Computed values

Q: What does PBE0@PBE give for monoclinic In2GaPAs2(010) surface (Cm, No. 8) (8.3-Å-thick slab)?
A: The VBM depth below vacuum is 5.76 eV.